{"formula": "free-standing rs-AlN(110) (bulk space group Fm-3m, thickness of 10 cation layers)", "case": "2×2 supercell, 2 H₂O adsorbed on each surface per 46 Å² cell", "xc": "r2SCAN on r2SCAN+rVV10 geometries", "remark": "not checked against measurements", "energy relative to the bulk wurtzite (P63mc) phase and free H2O at 0 K [meV per cation]": 374.2, "energy of the crystal that it was cut from relative to the bulk wurtzite (P63mc) phase [meV per cation]": 331.0}